{"formula": "MoZrHf2Se8", "sg": "C2/m, no. 12", "xc": "r²SCAN+rVV10", "remark": "not the ground state", "mass per unit volume [g/cm3]": 6.674, "average nearest-neighbour interatomic distance [Å]": 2.631, "length of lattice vector a [Å]": 12.37, "unit cell dimension b [Å]": 7.377, "c [Å]": 8.905, "conventional unit cell angle β [degrees]": 133.9}
{"formula": "LiPt2Y", "sg": "I4/mmm, no. 139", "xc": "r2SCAN", "mass per unit volume [g/cm3]": 11.49, "average nearest-neighbour interatomic distance [Å]": 2.858, "length of lattice vector a [Å]": 4.354, "c [Å]": 7.407, "average nearest-neighbor distance at the 12-coordinate Li site [Å]": 2.932}
{"formula": "ordered HgS0.875Se0.125", "sg": "P3m1, no. 156", "xc": "r2SCAN", "mass per unit volume [g/cm3]": 7.480, "average nearest-neighbour interatomic distance [Å]": 2.572, "length of lattice vector a [Å]": 4.213, "c [Å]": 27.55, "average nearest-neighbor distance at the 4-coordinate Hg site [Å]": 2.582}
{"formula": "ordered Sn0.6Si0.2Ge0.2", "sg": "R3m, no. 160", "xc": "r2SCAN", "mass per unit volume [g/cm3]": 5.158, "average nearest-neighbour interatomic distance [Å]": 2.605, "length of lattice vector a [Å]": 4.367, "c [Å]": 53.44, "average distance d_avg from Ge to the 4 nearest atoms [Å]": 2.632, "average distance d_avg from Si to the 4 nearest atoms [Å]": 2.613}